First-principles data

| Crystal | Symmetry | Functional | Remark | Formation energy [eV per atom] |
|---|---|---|---|---|
| NbMoAs2 (niobium molybdenum arsenide) | #187 | LDA | doubtful: it includes the strain energy of another functional's geometry | -0.1 |
| 2H-WSSe | - | LDA | doubtful: it includes the strain energy of another functional's geometry | -0.8 |
| K2Cd2O3 | P21/c | MACE-MPA-0 (machine-learned potential) | - | -1.2 |
| ScSbSeTe2 | #160 | vdW-DF-C09 | - | -0.8 |
| anti-CdI2-type Ti2O | P-3m1 | LDA | doubtful: it includes the strain energy of another functional's geometry | -2.1 |
| CoNiSi2 (cobalt nickel silicide) | #26 | PBEsol | - | -0.6 |
| In2Te2S | #8 | PBEsol | doubtful: it includes the strain energy of another functional's geometry | -0.3 |
| 2H-AuAlO2 | #194 | MACE-MPA-0 (machine-learned potential) | - | -2.0 |
| InGa4As3Sb2 | #8 | PET-OMAD-S (machine-learned potential) | - | -0.2 |
| NiAgIn3 intermetallic | #156 | MACE-MPA-0 (machine-learned potential) | - | 0.0 |
| CoPdSi2 (cobalt palladium silicide) | #4 | PBEsol | doubtful: it includes the strain energy of another functional's geometry | -0.5 |
| In2SiGeO7 | #8 | PBEsol+D3(BJ) | - | -2.1 |